When melt-quenched amorphous indium zinc gallium oxide (Zn/(In+Zn+Ga) = 0.35, Ga/(In+Zn+Ga) = 0.23) is calculated with r2SCAN+rVV10 (remark: a learned potential made the glass), the electronic dielectric constant is 4.31 and the static dielectric constant is 14.8.

We ran r2SCAN+rVV10 on melt-quenched amorphous Sn–Ge–Sb–Se (13 at.% Sn, 18 at.% Ge, 6 at.% Sb and 63 at.% Se) (remark: a learned potential made the glass) and found that its electronic dielectric constant is 8.16 and its static dielectric constant is 15.9.